Computed values

α-quartz SiO2 (space group P3221), Sn on Si's site next to interstitial Li, in its lowest form at each charge / HSE06 (remark: not checked against measurements) / P_min (q = +1, EF at VBM), lowest principal value of the elastic dipole tensor Pij (P > 0 for expansion): 0.7 eV / elastic dipole P_mid (intermediate eigenvalue, positive for outward expansion of the crystal), charge +1, EF = VBM: 0.7 eV / P_max(q = +1, EF = E_VBM), largest eigenvalue of the elastic dipole tensor (positive = expansion): 7.8 eV
baddeleyite (zirconium dioxide), pair made of a Ti-for-Zr substitution and interstitial O, energetically preferred configuration in each charge state / r2SCAN (remark: the supercell may bias an open shell's anisotropy; not checked against measurements) / P_min (q = +1, EF at VBM), lowest principal value of the elastic dipole tensor Pij (P > 0 for expansion): -8.2 eV / elastic dipole P_mid (intermediate eigenvalue, positive for outward expansion of the crystal), charge +1, EF = VBM: 4.2 eV / P_max(q = +1, EF = E_VBM), largest eigenvalue of the elastic dipole tensor (positive = expansion): 6.7 eV
β-gallium(III) oxide (space group C2/m), pair made of a Zr-for-Ga substitution and an interstitial H atom, energetically preferred configuration in each charge state / DD-r²SCAN (remark: not checked against measurements) / lowest eigenvalue of the elastic dipole tensor in charge state 0 (positive for lattice expansion): 11.6 eV / median of the three elastic dipole tensor eigenvalues for the defect with charge 0 (positive when the crystal tends to expand): 16.3 eV / maximum eigenvalue of the elastic dipole tensor Pij for q = 0 (positive = expansive): 17.3 eV
GaN (gallium nitride), pair made of a F-for-N substitution and a Zn-for-Ga substitution, energetically preferred configuration in each charge state / r2SCAN (remark: not checked against measurements) / P_min (q = -1, EF at VBM), lowest principal value of the elastic dipole tensor Pij (P > 0 for expansion): -0.6 eV / elastic dipole P_mid (intermediate eigenvalue, positive for outward expansion of the crystal), charge -1, EF = VBM: 8.5 eV / P_max(q = -1, EF = E_VBM), largest eigenvalue of the elastic dipole tensor (positive = expansion): 14.7 eV
θ-aluminum oxide, interstitial Pd atom, at the global minimum of its migration energy profile / HSE06 (remark: not checked against measurements) / lowest eigenvalue of the elastic dipole tensor in charge state 0 (positive for lattice expansion): 14.5 eV / median of the three elastic dipole tensor eigenvalues for the defect with charge 0 (positive when the crystal tends to expand): 24.9 eV / maximum eigenvalue of the elastic dipole tensor Pij for q = 0 (positive = expansive): 26.3 eV
rutile germania (space group P4_2/mnm), pair made of an As-for-Ge substitution and a Sb-for-Ge substitution, energetically preferred configuration in each charge state / r2SCAN (remark: the pair may not be bound; not checked against measurements) / P_min (q = +2, EF at VBM), lowest principal value of the elastic dipole tensor Pij (P > 0 for expansion): 7.4 eV / elastic dipole P_mid (intermediate eigenvalue, positive for outward expansion of the crystal), charge +2, EF = VBM: 12.5 eV / P_max(q = +2, EF = E_VBM), largest eigenvalue of the elastic dipole tensor (positive = expansion): 12.6 eV
HfO2 (space group Pca21), F on O's site next to Y on Hf's site, in its lowest form at each charge / DD-r²SCAN (remark: the supercell may bias an open shell's anisotropy; not checked against measurements) / P_min (q = +1, EF at VBM), lowest principal value of the elastic dipole tensor Pij (P > 0 for expansion): 5.3 eV / elastic dipole P_mid (intermediate eigenvalue, positive for outward expansion of the crystal), charge +1, EF = VBM: 10.6 eV / P_max(q = +1, EF = E_VBM), largest eigenvalue of the elastic dipole tensor (positive = expansion): 16.0 eV